Computed values

hexagonal lanthanum oxysulphide by GGA-PBEsol → computed minimum vertical band gap 3.071 eV
AlBN₂ (space group Pmc2₁, No. 26) by GGA-PBE → ⟨ε_∞⟩ 4.736, isotropically averaged refractive index n(λ → ∞) 2.176
HfZrTaSe₆, 2D sheet by r²SCAN → work function Φ 5.02 eV
PbSi₂C₃ (space group Imm2, No. 44) by GGA-PBE → E_form 0.38 eV/atom
elemental iron, (110)-cut slab, about 10 Å thick, with ruthenium in place of the outermost iron by GGA-PBE → computed bandgap 0.00 eV
InGaAl2P4 (space group P3m1), (11-20) surface, 7.8 Å film by GGA-PBEsol → VBM depth below vacuum 5.64 eV
(11-20) ordered In₀.₈Ga₀.₂As surface (space group R3m, No. 160), 8.5 Å thick layer by WC → computed minimum vertical band gap 1.020 eV; vs expt.: In0.8Ga0.2As (alloy, F-43m): band gap 0.51 eV (film, 300 K, direct; epitaxial single crystal on (100) GaAs, n = 1e17-1e18 cm-3, electroreflectance)
ScInGa₂O₆ (space group P-3m1, No. 164) by r2SCANh → computed widest gap in the density of states around E_F 3.630 eV, computed energy gap between occupied and unoccupied states 3.630 eV